Computed values

Q: What does MACE-MPA-0 (machine-learned potential) give for A15 V3Ge (+1.8% shear strain between [110] and [001])?
A: The strain energy Es is 0.811 meV/atom and the shear stress is 1.101 GPa.

Q: What does r²SCAN give for Pb4Sn3S6Se (space group Cm) (+2% uniaxial strain along [010], other dimensions held)?
A: The strain energy Es is 2.664 meV/atom and the uniaxial stress σ (positive in tension) is 1.671 GPa.

Q: What does GGA-PBEsol give for In3Ga4P4As3 (space group R3m) (-3% biaxial strain in the (0001) plane)?
A: The strain energy Es is 20.98 meV/atom and the mean in-plane stress (negative in compression) is -4.901 GPa.

Task: estimate the r2SCAN+rVV10 result for CuAg3Mo2Te8 (space group F222) (-1% biaxial strain in the (010) plane).
Answer: strain energy Es 1.356 meV/atom and mean in-plane stress (negative in compression) -0.674 GPa

Q: What does PET-MAD-S 1.6 (machine-learned potential) give for VP4 (vanadium tetraphosphide) (space group C2/c) (+1.5% biaxial strain in the (100) plane, other dimensions held)?
A: The strain energy Es is 5.192 meV/atom and the mean in-plane stress (negative in compression) is 3.456 GPa.

Q: What does PET-OMAD-S+D3(BJ) (machine-learned potential) give for In4Al3NAs6 (space group R3m) (+4.5% biaxial strain in the (0001) plane)?
A: The strain energy Es is 36.28 meV/atom and the mean in-plane stress (negative in compression) is 5.281 GPa.

Q: What does Tersoff (force field) give for Si3Ge5 (space group R3m) (+3% biaxial strain in the (0001) plane, other dimensions held)?
A: The strain energy Es is 24.10 meV/atom and the mean in-plane stress (negative in compression) is 5.581 GPa.

Q: What does MACE-MPA-0 (machine-learned potential) give for AgCo4Ni3 (space group P3m1) (-1.5% biaxial strain in the (0001) plane)?
A: The strain energy Es is 6.833 meV/atom and the mean in-plane stress (negative in compression) is -6.378 GPa.

Q: What does SCAN+rVV10 give for NaSrSb (space group P6_3/mmc) (-0.5% uniaxial strain along [1-100])?
A: The strain energy Es is 0.029 meV/atom and the uniaxial stress σ (positive in tension) is -0.047 GPa.

Q: What does MACE-MPA-0 (machine-learned potential) give for CrWN2 (space group Pmm2) (+1.6% biaxial strain in the (001) plane, other dimensions held)?
A: The strain energy Es is 11.19 meV/atom and the mean in-plane stress (negative in compression) is 11.78 GPa.

Task: estimate the PET-MAD-S 1.6 (machine-learned potential) result for ilmenite-type zinc metagermanate (-2.25% biaxial strain in the (11-20) plane, other dimensions held).
Answer: strain energy Es 14.35 meV/atom and mean in-plane stress (negative in compression) -10.94 GPa

Q: What does r²SCAN give for K2LiScBr6 (space group I4/m) (+0.75% biaxial strain in the (001) plane)?
A: The strain energy Es is 0.304 meV/atom and the mean in-plane stress (negative in compression) is 0.231 GPa.

Q: What does r²SCAN give for Cu2AuGaSe4 (space group I-42m) (-1% biaxial strain in the (100) plane)?
A: The strain energy Es is 0.437 meV/atom and the mean in-plane stress (negative in compression) is -0.354 GPa.

Task: estimate the r²SCAN result for NaSbS2 (space group C2/m) (+3% biaxial strain in the (001) plane, other dimensions held) (remark: doubtful).
Answer: strain energy Es 10.74 meV/atom

Q: What does DFT-LDA give for Zn2Hg2SSe3 (space group P3m1) (+1.6% biaxial strain in the (0001) plane)?
A: The strain energy Es is 3.718 meV/atom and the mean in-plane stress (negative in compression) is 1.591 GPa.

Q: What does SevenNet-l3i5 (machine-learned potential) give for orthorhombic TaNi3 (-1% uniaxial strain along [100])?
A: The strain energy Es is 0.761 meV/atom and the uniaxial stress σ (positive in tension) is -1.943 GPa.